Computed values

[SevenNet-0 (machine-learned potential)] Co2NiSi3P6 (C2) (remark: doubtful: it relaxed to a cell whose proportions differ from the given one's by over 8%; without LO-TO splitting): highest Γ-point phonon frequency = 454 cm⁻¹
[r²SCAN] monoclinic ordered InAs₀.₇₅P₀.₂₅ (Cm, monoclinic) (remark: without LO-TO splitting): highest Γ-point phonon frequency = 302 cm⁻¹
[PET-MAD-S 1.6 (machine-learned potential)] rhombohedral Rb₃SbF₆ (R3, rhombohedral): cell volume per atom = 20.5 A^3/atom
[SG4] monoclinic Ge₂BiGaTe₅ (Cm, monoclinic): cell volume per atom = 28.2 A^3/atom
[r2SCANh] BeCd2Zn2Te5 (Imm2): theoretical E_g^dir = 2.203 eV
[AM05] trigonal ordered Ba₀.₅Ca₀.₅ZnAl (P-3m1, trigonal): cell volume per atom = 24.5 A^3/atom
[GGA-PBEsol] orthorhombic Li₂TlCl₃ (Immm, orthorhombic): E_form = -1.56 eV per atom
[HSE06] antiperovskite Lu3AlC (Pm-3m): lowest zone-center optical phonon frequency (negative if imaginary) = 87.46 cm⁻¹
[HSE03] ZrGa2-type TiAl₂, (100) in-plane biaxial strain of -3%: theoretical energy gap = 0.00 eV
[r²SCAN] trigonal CaZn₃SSe₃ (P3m1, trigonal): theoretical energy gap = 1.96 eV
[rVV10] trigonal Zr₂SnS₂Se₄ (P3m1, trigonal): VRH shear modulus G = 21.02 GPa, Hill Young's modulus E_H = 52.82 GPa, C11 = 109.3 GPa, C12 = 27.28 GPa, C13 = 13.46 GPa
[HSE06] rhombohedral ordered Ga₀.₈₇₅Al₀.₁₂₅As₀.₈₇₅Sb₀.₁₂₅ (R3m, rhombohedral): theoretical E_g^dir = 0.535 eV
[HSEsol] sphalerite-type cadmium(II) selenide: theoretical energy gap = 1.34 eV [experimental value: band gap = 1.7 eV (sphalerite, 300 K, direct)]
[HSE06] rhombohedral CaMnSi₂O₆ (R-3, rhombohedral), uniaxially strained by -3% along [11-20], zero transverse strain: theoretical energy gap = 3.24 eV
[GGA-PBEsol] orthorhombic ZrCoZn (Cmcm, orthorhombic), uniaxial [001] strain of -0.8%: theoretical energy gap = 0.00 eV
[HSE06] AlGa3N3As (Cm): DOS within ~0.4 eV of E_F = 0.035 states/eV per atom, ΔE_mix vs. Cm Ga₄N₃As and Cm Al₄N₃As = -4.804 meV per atom